Calculations on an In atom (with a share of the trapped electrons; neighbours O at 2.19, 2.22, 2.23 and 2.23 Å; nearest metal Zn at 3.05 Å; 2.12 Å from the defect) at an O vacancy (charge 0; the missing O was bonded to 1 In and 3 Zn; nearest metals In at 2.1 Å, Zn at 2.2 Å, Zn at 2.5 Å, Zn at 2.7 Å and Zn at 3.1 Å) in In-Zn-O in the amorphous phase (In:Zn at. ratio 1:5) with HSE06 ΔSCF on r2SCAN geometries (remark: not checked against measurements; a learned potential made the glass; it may ionize in a larger cell) yield a core-level In 3d binding-energy shift (relative to its element's mean in the defect-free film) of -1.18 eV.

With TASK on r2SCAN geometries, we obtain for MgZnO2 (Pmc21) with Zr on 3.12% of the Mg sites (6.6×10²⁰ cm⁻³) (ordered alloy, periodic array of neutral dopants, at the undoped r2SCAN lattice, no spin-orbit coupling) (remark: not checked against measurements) a Fermi level above the conduction band edge (undoped host with as many electrons in jellium) of 1.033 eV.

Calculations on an O atom (neighbours Ga at 1.95 Å (which has 5 O), In at 2.07 Å (5 O), In at 2.07 Å (6 O)) in low-density non-crystalline InGaZnO$_{4}$ (mass density 5.24 g/cm³) (defect-free, quenched sample 6, 1 eV broadening, energy scale calibrated to ZnO's measured peak) with LAK with a full core hole on r2SCAN geometries (remark: not checked against measurements; a learned potential made the glass) yield a peak cross-section of the O K-edge absorption (1st of 2 peaks) of 0.87 Mb and a peak cross-section of the O K-edge absorption (2nd of 2 peaks) of 0.60 Mb.

With r2SCAN-D4//ωB97X-D3(BJ), we obtain for gaseous SiCl2(PMe3) (name: dichloro(trimethylphosphine)silicon) (remark: not checked against measurements) an adiabatic electron affinity (the anion is in loosely held pieces) of 0.45 eV and an anion vertical detachment energy (the anion is in loosely held pieces) of 1.82 eV.

With PBEsol ΔSCF on r2SCAN+rVV10 geometries, we obtain for a C atom (in CH3; bonded to 3 H, and to P of the surface) of reacted InMe3 (split into C2H6In (on In and P) and CH3 (on P)) on bare (110) face of InP (coverage 0.68 per nm²) (remark: its lab check passed, but had no case like this; other products may be lower) a core-level C 1s binding energy (from the vacuum level of the adsorbate-free surface, calibrated to one measured line) of 289.53 eV.

With r²SCAN, we obtain for an In atom (bonded to 5 O at 2.08 to 2.18 Å) in In-Ga-O in the amorphous phase (In:Ga at. ratio 2:1) (defect-free, quenched sample 3) (remark: such values missed their lab check, which had only other elements; a learned potential made the glass) a quadrupole coupling C_Q of ¹¹⁵In of 227 MHz and a field-gradient asymmetry η of 0.06.

With HSE06, we obtain for a B substitutional on C next to an Al substitutional on Si in 4H-SiC (in its lowest form at each charge) (remark: not checked against measurements) a transition level above the valence band top at a hydrostatic volume change of -1.5% (0/-1) of 1.012 eV, a transition level above the valence band top at a hydrostatic volume change of +1.5% (0/-1) of 1.006 eV, a transition level above the valence band top at -2% biaxial strain in the (001) plane (0/-1) of 1.010 eV, a transition level above the valence band top at +2% biaxial strain in the (001) plane (0/-1) of 0.893 eV, a transition level above the valence band top at -1% strain under uniaxial stress along [100] in the most favourable orientation (0/-1) of 0.979 eV and a transition level above the valence band top at +1% strain under uniaxial stress along [100] in the most favourable orientation (0/-1) of 0.992 eV.

With RPBE//r2SCAN+rVV10, we obtain for Br/CoSi$_{2}$(111) (Si-Co-Si trilayer termination) at 16.4 Br nm⁻², from the clean surface (1.10 nm² cell) (remark: a rebuilt layer, which a real surface needn't reach; r2SCAN+rVV10's magnetism here may be an artefact) a work function of 4.86 eV and a change in work function from the unmodified surface of -0.19 eV.

With rev-vdW-DF2, we obtain for the band of the rock of NH2 bonded to Hf and Si (mixed with the twist of NH2 bonded to Hf and Si; one mode per cell) at the reacting site after the step N-H* + HfCl4 → N-HfCl3* + HCl on (0001) surface of β-Si$_{3}$N$_{4}$ bearing 6.0 NH$_{2}$ and 6.0 NH per square nanometer (1.5 nm² cell) (remark: not checked against measurements; the product may have lower forms) an infrared intensity (per cell, field normal to the surface) of 0.1 km/mol.

Calculations on the (010) surface of β (C2/m) Ga2O3 (with water at a chemical potential of -1.0 eV from a free molecule's energy at 0 K, lowest termination found) with r2SCAN+rVV10 (remark: this method missed its lab check) yield a surface energy of 1.06 J/m².

With r2SCAN+rVV10//rev-vdW-DF2, we obtain for CH$_{3}$CHCHC* → CH$_{2}$CHCHC* + H* on Al/Cu-terminated η2-CuAl(001) (axes b < c < a) (remark: the same calculation in rev-vdW-DF2 missed its lab check) an activation barrier from the adsorbed reactant of 1.17 eV.

Calculations on Ge,Ce co-doped antipolar orthorhombic Pbca ZrO$_{2}$ with 6.25% Ge and 6.25% Ce on the cation sites (stress-free, one quasi-random Zr28Ge2Ce2O64 cell) with GGA-PBEsol (remark: not checked against measurements) yield an energy relative to the polar Pca21 phase of 12.8 meV per formula unit.